First-principles data

At the SCAN level, BaAsBS4 (space group C2/m) (remark: doubtful: it includes the strain energy of another functional's geometry) shows an energy of formation of -1.0 eV per atom.
According to DFT-PBEsol, the barium gold germanide BaAu3Ge (space group I4mm) has an energy of formation of -0.5 eV per atom.
According to SCAN+rVV10, the copper gallium silicide Cu2GaSi (space group P4/mmm) (remark: doubtful: it includes the strain energy of another functional's geometry) has an energy of formation of 0.1 eV per atom.
At the rVV10 level, Sn3Ge3Se2Te4 (space group Cm) shows an energy of formation of -0.3 eV per atom.
According to PET-OMat-S (machine-learned potential), the rubidium rhodium hydride Rb3RhH6 (space group Fm-3m) has an energy of formation of -0.3 eV per atom.
At the DFT (LDA) level, ordered CdBeS0.5Se1.5 (space group P3m1) (remark: doubtful: it includes the strain energy of another functional's geometry) shows an energy of formation of -0.6 eV per atom.
According to PET-OMat-S (machine-learned potential), Au4Ag3 intermetallic (space group I4/mmm) has an energy of formation of 0.0 eV per atom.
According to DFT (r2SCAN), Ga2BiSbSe4Te2 (space group Cm) (remark: doubtful: it includes the strain energy of another functional's geometry) has an energy of formation of -0.3 eV per atom.
According to DFT (r2SCAN), Au7Zn (space group Fm-3m) has an energy of formation of -0.1 eV per atom.
At the RPA@r2SCAN level, MgYNS (space group P4/mmm) shows an energy of formation of -1.7 eV per atom.
According to r2SCAN+D3(BJ), ScSbSeTe2 (space group C2/m) has an energy of formation of -0.9 eV per atom.
At the MS1 level, Sc6Bi2SbS3 (space group C2/m) shows an energy of formation of -1.3 eV per atom.
According to DFT (LDA), AgCu7 intermetallic (space group P4/mmm) (remark: doubtful: it includes the strain energy of another functional's geometry) has an energy of formation of 0.1 eV per atom.
According to DFT (LDA), ordered Hf0.5Ti0.5Ge0.5Si1.5 (space group C2) has an energy of formation of -0.6 eV per atom.
At the LAK level, IrCu4Al5 intermetallic (space group P4/m) shows an energy of formation of -0.4 eV per atom.
According to PET-MAD-S 1.6+D3(BJ) (machine-learned potential), KAgCdSeS (space group P-1) has an energy of formation of -0.8 eV per atom.